Calculated properties

Formula & Functional & Remark & Ni-Cl distance in the transition state (breaking bond) [Å] & Cl-Si distance in the transition state (forming bond) [Å] & Magnitude of the transition state's imaginary frequency (rigid slab) [cm-1] & Net Bader charge on the adsorbate in the transition state [e] & Zero-point correction to the forward barrier [eV] \\
\hline
*NiCl$_2$ + *SiH$_3$ → *NiCl + *SiH$_3$Cl on Si-terminated NiSi$_2$(111) & rev-vdW-DF2 & the saddle is only one stage's, and another may be higher; DFT didn't follow the whole path & 2.23 & 2.42 & 162 & -0.71 & 0.01 \\